DFT results

formula, symmetry, case, functional, remark, result
gallium(III) nitride (GaN), "P63mc, hexagonal", "c-type screw dislocation threading along [0001], Burgers vector [0001], line along [0001], core structure: double 6 ring, with bonds between like atoms, dipole array with cores 19 Å apart", DFT-r2SCAN, not checked against measurements, minimum bond angle in the dislocation core 80 degrees; max. bond angle in the core region 129 degrees; minimum Voronoi atomic volume deviation from the bulk value in the core region -6.1 %; max. ΔV/V_bulk of the atomic Voronoi cells at the core 9.3 %
boron monoarsenide (BAs), "F-43m, cubic", "vacancy-type Frank partial dislocation, Burgers vector 1/3⟨111⟩, line along ⟨110⟩, fault plane (111), core structure: 5/7 ring, with every atom fourfold, dipole array with cores 14 Å apart", DFT-r2SCAN, "not checked against measurements; the cell has little or no gap, so it may not be converged", most acute bond angle at the boron core 85 degrees; widest bond angle at the boron core 139 degrees
AlP, F-43m, "perfect screw dislocation, Burgers vector 1/2⟨110⟩, line along ⟨110⟩, core structure: shuffle set, in the middle of a six-membered ring, dipole array with cores 19 Å apart", DFT-r2SCAN, not checked against measurements, minimum bond angle in the dislocation core 90 degrees; max. bond angle in the core region 131 degrees; minimum Voronoi atomic volume deviation from the bulk value in the core region -2.6 %; max. ΔV/V_bulk of the atomic Voronoi cells at the core 1.0 %
zinc(II) selenide (ZnSe), "F-43m, cubic", "90° Shockley partial dislocation, Burgers vector 1/6⟨112⟩, line along ⟨110⟩, glide plane (111), core structure: glide set, unreconstructed, dipole array with cores 19 Å apart", DFT-r2SCAN, not checked against measurements, "most acute bond angle at the selenium core 98 degrees; widest bond angle at the selenium core 120 degrees; minimum Voronoi atomic volume deviation from the bulk value in the Se dislocation core -3.2 %; upper limit of the per-atom Voronoi volume change with respect to the perfect crystal, Se core 7.2 %"
gallium(III) antimonide (GaSb), "F-43m, cubic", "undissociated screw dislocation, slip vector 1/2⟨110⟩, dislocation line ∥ ⟨110⟩, minimum-energy core of those found, 21 Å between the two cores of the dipole", DFT-r2SCAN, not checked against measurements, minimum bond angle in the dislocation core 86 degrees; max. bond angle in the core region 130 degrees; minimum Voronoi atomic volume deviation from the bulk value in the core region -7.2 %; max. ΔV/V_bulk of the atomic Voronoi cells at the core 9.9 %
gallium(III) phosphide (GaP), "F-43m, cubic", "vacancy-type Frank partial dislocation, Burgers vector 1/3⟨111⟩, line along ⟨110⟩, fault plane (111), core structure: 5/7 ring, with every atom fourfold, dipole array with cores 16 Å apart", DFT-r2SCAN, "not checked against measurements; the cell has little or no gap, so it may not be converged", most acute bond angle at the phosphorus core 85 degrees; widest bond angle at the phosphorus core 136 degrees
InN, P63mc, "threading mixed (a+c) dislocation, Burgers vector 1/3⟨11-23⟩, line along [0001], glide plane (1-100), core structure: 5/7 ring, dipole array with cores 21 Å apart", DFT-r2SCAN, "not checked against measurements; the cell has little or no gap, so it may not be converged", minimum bond angle in the dislocation core 83 degrees; max. bond angle in the core region 141 degrees
cadmium(II) telluride (CdTe), "F-43m, cubic", "30° Shockley partial dislocation, Burgers vector 1/6⟨112⟩, line along ⟨110⟩, glide plane (111), core structure: glide set, unreconstructed, dipole array with cores 22 Å apart", DFT-r2SCAN, not checked against measurements, "most acute bond angle at the tellurium core 80 degrees; widest bond angle at the tellurium core 142 degrees; minimum Voronoi atomic volume deviation from the bulk value in the Te dislocation core -2.7 %; upper limit of the per-atom Voronoi volume change with respect to the perfect crystal, Te core 6.2 %"
boron nitride (BN), "F-43m, cubic", "Lomer dislocation, b = 1/2⟨110⟩, ξ ∥ ⟨110⟩, (001) glide plane, most favourable core geometry identified, periodic array of dipoles with cores spaced 11 Å", DFT-r2SCAN, not checked against measurements; the crystal between the cell's cores is strongly sheared, "most acute bond angle at the boron core 101 degrees; widest bond angle at the boron core 132 degrees; minimum Voronoi atomic volume deviation from the bulk value in the B dislocation core -12.7 %; upper limit of the per-atom Voronoi volume change with respect to the perfect crystal, B core 36.6 %"
AlSb, F-43m, "perfect 60° dislocation, Burgers vector 1/2⟨110⟩, line along ⟨110⟩, glide plane (111), core structure: glide set, with a 5/7 ring and a single period, dipole array with cores 21 Å apart", DFT-r2SCAN, not checked against measurements, "most acute bond angle at the aluminum core 91 degrees; widest bond angle at the aluminum core 141 degrees; minimum Voronoi atomic volume deviation from the bulk value in the Al dislocation core -6.7 %; upper limit of the per-atom Voronoi volume change with respect to the perfect crystal, Al core 13.6 %"
boron monophosphide (BP), "F-43m, cubic", "vacancy-type Frank partial dislocation, Burgers vector 1/3⟨111⟩, line along ⟨110⟩, fault plane (111), core structure: 5/7 ring, with every atom fourfold, dipole array with cores 13 Å apart", DFT-r2SCAN, "not checked against measurements; the cell has little or no gap, so it may not be converged", most acute bond angle at the phosphorus core 83 degrees; widest bond angle at the phosphorus core 142 degrees
aluminium nitride (AlN), "P63mc, hexagonal", "30° Shockley partial dislocation on the basal plane, Burgers vector 1/3⟨1-100⟩, line along ⟨11-20⟩, glide plane (0001), core structure: Al core: glide set, with its core atoms paired along the line; N core: glide set, unreconstructed, dipole array with cores 14 Å apart", DFT-r2SCAN, "not checked against measurements; the cell has little or no gap, so it may not be converged", most acute bond angle at the nitrogen core 97 degrees; widest bond angle at the nitrogen core 133 degrees